Calculations on wurtzite-type AlN with scandium substituted on 41.7% of the cation sites ((0001) film at +1% biaxial strain, one quasi-random Al28Sc20N48 cell) with r²SCAN+rVV10 yield a cell volume normalised by the number of cation sites of 23.63 Å³, a lattice constant ratio (c/a) of 1.463, a u_avg (wurtzite internal parameter) of 0.4090 and an in-plane film stress, averaged over the two in-plane directions (tensile > 0) of 2.0 GPa. With r²SCAN+rVV10, we obtain for monoclinic (P21/c) ZrO2 with In on 6.25% of the cation sites and compensating vacancies on 1.56% of the O sites (clamped to the polar phase's (001) plane at +2% biaxial strain, in its own lowest orientation, one quasi-random Zr30In2O63 cell) a cell volume normalised by the number of cation sites of 35.36 Å³ and an in-plane film stress, averaged over the two in-plane directions (tensile > 0) of 0.1 GPa. Calculations on ZrO₂, polar orthorhombic phase (Pca21) ((111) film at +2% biaxial strain, lowest unconstrained path found for polarization reversal in 32 formula units) with r²SCAN+rVV10 yield a transition-state volume per cation of 34.42 Å³ and a theoretical energy gap (at the transition state) of 4.66 eV. Calculations on polar orthorhombic (Pca21) ZrO2 with Sc on 6.25% of the cation sites and compensating vacancies on 1.56% of the O sites ((001) film at +1% biaxial strain, one quasi-random Zr30Sc2O63 cell) with r²SCAN+rVV10 yield a cell volume normalised by the number of cation sites of 34.37 Å³, an average polar anion displacement relative to the fluorite structure of 0.262 Å and an in-plane film stress, averaged over the two in-plane directions (tensile > 0) of 4.2 GPa. Calculations on non-polar orthorhombic (Pbcn) HfO2 with Ce on 12.5% of the cation sites, with the dopants filling adjacent cation planes in turn, normal to the polar phase's c axis (stress-free, Hf28Ce4O64 cell) with r²SCAN+rVV10 yield a cell volume normalised by the number of cation sites of 36.98 Å³. Calculations on ZrO₂:Zn (Pca2₁, 3.12% cation-site substitution, 1.56% of O sites vacant for charge balance) (stress-free, one quasi-random Zr31ZnO63 cell, lowest unconstrained path found for polarization reversal in 32 formula units) with r²SCAN+rVV10 yield a transition-state volume per cation of 33.88 Å³ and a theoretical energy gap (at the transition state) of 4.27 eV. Calculations on polar orthorhombic (Pca21) ZrO₂ with Ce on 18.8% of the cation sites (stress-free, one quasi-random Zr26Ce6O64 cell, uniform polarization reversal with the polar and spacer layers swapping roles) with r²SCAN+rVV10 yield a transition-state volume per cation of 35.29 Å³ and a theoretical energy gap (at the transition state) of 2.45 eV. With r²SCAN+rVV10, we obtain for Zn+Ti co-substituted rocksalt GaN (cation-site fractions: 12.5% Zn, 12.5% Ti) (stress-free, one quasi-random Ga36Zn6Ti6N48 cell) a cell volume normalised by the number of cation sites of 18.95 Å³. Calculations on antipolar orthorhombic (Pbca) Hf0.5Zr0.5O2 with Lu on 12.5% of the cation sites and Nb on 12.5% of the cation sites (stress-free, one quasi-random Hf12Zr12Lu4Nb4O64 cell) with r²SCAN+rVV10 yield a cell volume normalised by the number of cation sites of 33.29 Å³. With r²SCAN+rVV10, we obtain for antipolar orthorhombic (Pbca) ZrO2 with Gd on 6.25% of the cation sites, Ce on 3.12% of the cation sites and compensating vacancies on 1.56% of the O sites (stress-free, one quasi-random Zr29Gd2CeO63 cell) a cell volume normalised by the number of cation sites of 34.42 Å³. With r²SCAN+rVV10, we obtain for wurtzite-structure AlN containing 4.17 at.% indium and 4.17 at.% lutetium relative to total cations (stress-free, one quasi-random Al44In2Lu2N48 cell) a cell volume normalised by the number of cation sites of 21.54 Å³, a lattice constant ratio (c/a) of 1.596 and a u_avg (wurtzite internal parameter) of 0.3826. With r²SCAN+rVV10, we obtain for polar orthorhombic (Pca21) Hf₀.₅Zr₀.₅O₂ with Ca on 6.25% of the cation sites and Nb on 12.5% of the cation sites (stress-free, one quasi-random Hf13Zr13Nb4Ca2O64 cell, lowest unconstrained path found for polarization reversal in 32 formula units) a transition-state volume per cation of 33.59 Å³ and a theoretical energy gap (at the transition state) of 3.53 eV. Calculations on rock salt GaN with Li on 12.5% of the cation sites and Nb on 12.5% of the cation sites (stress-free, one quasi-random Ga36Li6Nb6N48 cell) with r²SCAN+rVV10 yield a cell volume normalised by the number of cation sites of 19.26 Å³. Calculations on tetragonal (P42/nmc) ZrO2 with La on 12.5% of the cation sites and Ta on 12.5% of the cation sites (stress-free, one quasi-random Zr24La4Ta4O64 cell) with r²SCAN+rVV10 yield a cell volume normalised by the number of cation sites of 34.95 Å³. With r²SCAN+rVV10, we obtain for polar orthorhombic (Pca2_1) HfO₂, Gd on 12.5% of cation sites, Ge on 6.25% of cation sites, compensating O vacancies on 3.12% of O sites (stress-free, one quasi-random Hf26Gd4Ge2O62 cell) a cell volume normalised by the number of cation sites of 33.94 Å³ and an average polar anion displacement relative to the fluorite structure of 0.235 Å. With r²SCAN+rVV10, we obtain for zb-Al₀.₆₇Sc₀.₃₃N:Y with Y on 4.17% of cation sites (stress-free, one quasi-random Al30Sc16Y2N48 cell) a cell volume normalised by the number of cation sites of 23.81 Å³. Calculations on antipolar o-ZrO₂ (Pbca) with Ti substituted at 6.25% of the cation sites (clamped to the polar phase's (001) plane at -1% biaxial strain, in its own lowest orientation, one quasi-random Zr30Ti2O64 cell) with r²SCAN+rVV10 yield a cell volume normalised by the number of cation sites of 33.06 Å³ and an in-plane film stress, averaged over the two in-plane directions (tensile > 0) of -2.5 GPa. With r²SCAN+rVV10, we obtain for layered hexagonal GaN alloyed with Ca and Si (8.33% and 8.33% of the cation sublattice, respectively), flat layers imposed (stress-free, one quasi-random Ga40Ca4Si4N48 cell) a cell volume normalised by the number of cation sites of 22.37 Å³ and a lattice constant ratio (c/a) of 1.361. Calculations on wurtzite GaN with La on 33.3% of the cation sites ((0001) film at 0% biaxial strain, one quasi-random Ga32La16N48 cell) with r²SCAN+rVV10 yield a cell volume normalised by the number of cation sites of 28.14 Å³, a lattice constant ratio (c/a) of 1.609, a u_avg (wurtzite internal parameter) of 0.3803 and an in-plane film stress, averaged over the two in-plane directions (tensile > 0) of 0.0 GPa. Calculations on wurtzite-type GaN with lanthanum substituted on 8.33% of the cation sites ((0001) film at +2% biaxial strain, one quasi-random Ga44La4N48 cell) with r²SCAN+rVV10 yield a cell volume normalised by the number of cation sites of 24.65 Å³, a lattice constant ratio (c/a) of 1.565, a u_avg (wurtzite internal parameter) of 0.3842 and an in-plane film stress, averaged over the two in-plane directions (tensile > 0) of 6.9 GPa. With r²SCAN+rVV10, we obtain for HfO₂:La (Pca2₁, 6.25% cation-site substitution, 1.56% of O sites vacant for charge balance) ((111) film at -3% biaxial strain, one quasi-random Hf30La2O63 cell) a cell volume normalised by the number of cation sites of 32.83 Å³, an average polar anion displacement relative to the fluorite structure of 0.278 Å and an in-plane film stress, averaged over the two in-plane directions (tensile > 0) of -12.2 GPa. With r²SCAN+rVV10, we obtain for antipolar orthorhombic (Pbca) ZrO2 with Ti on 3.12% of the cation sites (stress-free, one quasi-random Zr31TiO64 cell) a cell volume normalised by the number of cation sites of 33.46 Å³. With r²SCAN+rVV10, we obtain for Hf₀.₅Zr₀.₅O₂:Gd (Pca2₁, 6.25% cation-site substitution, 1.56% of O sites vacant for charge balance) ((001) film at -1% biaxial strain, one quasi-random Hf15Zr15Gd2O63 cell) a cell volume normalised by the number of cation sites of 33.49 Å³, an average polar anion displacement relative to the fluorite structure of 0.280 Å and an in-plane film stress, averaged over the two in-plane directions (tensile > 0) of -4.6 GPa. Calculations on wurtzite-type AlN with yttrium substituted on 16.7% of the cation sites ((0001) film at -3% biaxial strain, one quasi-random Al40Y8N48 cell, lowest unconstrained path found for polarization reversal in 48 formula units) with r²SCAN+rVV10 yield a transition-state volume per cation of 22.53 Å³, a transition-state c/a ratio of 1.701 and a theoretical energy gap (at the transition state) of 3.37 eV. Calculations on Hf₀.₂₅Zr₀.₇₅O₂, orthorhombic Pbca, antipolar, V_O site fraction 3.12%, uncompensated (stress-free, one quasi-random Zr24Hf8O62 cell) with r²SCAN+rVV10 yield a cell volume normalised by the number of cation sites of 33.33 Å³. Calculations on AlN, layered hexagonal, buckling suppressed by constraint, Sb dopant on 16.7% of cation sites (stress-free, one quasi-random Al40Sb8N48 cell) with r²SCAN+rVV10 yield a cell volume normalised by the number of cation sites of 21.67 Å³ and a lattice constant ratio (c/a) of 1.246. Calculations on wurtzite GaN:Ge with 6.25% cation-site substitution and 2.08% of cation sites vacant for charge compensation (stress-free, one quasi-random Ga44Ge3N48 cell, uniform polarization reversal through the layered hexagonal structure) with r²SCAN+rVV10 yield a transition-state volume per cation of 22.13 Å³, a transition-state c/a ratio of 1.432 and a theoretical energy gap (at the transition state) of 1.67 eV. Calculations on wurtzite-type Al₀.₇₅Sc₀.₂₅N with lanthanum substituted on 8.33% of the cation sites ((0001) film at -3% biaxial strain, one quasi-random Al32Sc12La4N48 cell) with r²SCAN+rVV10 yield a cell volume normalised by the number of cation sites of 23.14 Å³, a lattice constant ratio (c/a) of 1.641, a u_avg (wurtzite internal parameter) of 0.3801 and an in-plane film stress, averaged over the two in-plane directions (tensile > 0) of -9.8 GPa. With r²SCAN+rVV10, we obtain for wurtzite-type ZnO with magnesium substituted on 58.3% of the cation sites (stress-free, one quasi-random Mg28Zn20O48 cell, lowest unconstrained path found for polarization reversal in 48 formula units) a transition-state volume per cation of 22.79 Å³, a transition-state c/a ratio of 1.386 and a theoretical energy gap (at the transition state) of 2.72 eV. With r²SCAN+rVV10, we obtain for ZrO₂:Ca (Pca2₁, 3.12% cation-site substitution, 1.56% of O sites vacant for charge balance) ((111) film at -3% biaxial strain, one quasi-random Zr31CaO63 cell, uniform polarization reversal with oxygen crossing the cation planes, through Pbcm) a transition-state volume per cation of 32.40 Å³ and a theoretical energy gap (at the transition state) of 3.66 eV. With r²SCAN+rVV10, we obtain for ZrO₂:Sm (Pca2₁, 18.8% cation-site substitution, 4.69% of O sites vacant for charge balance) (stress-free, one quasi-random Zr26Sm6O61 cell) (remark: the polar phase is strongly distorted) a cell volume normalised by the number of cation sites of 35.24 Å³ and an average polar anion displacement relative to the fluorite structure of 0.166 Å. Calculations on polar orthorhombic (Pca21) Hf0.5Zr0.5O2 with Ca on 3.12% of the cation sites and compensating vacancies on 1.56% of the O sites ((001) film at +1% biaxial strain, one quasi-random Zr16Hf15CaO63 cell, uniform polarization reversal with the polar and spacer layers swapping roles) with r²SCAN+rVV10 yield a transition-state volume per cation of 34.50 Å³ and a theoretical energy gap (at the transition state) of 3.97 eV.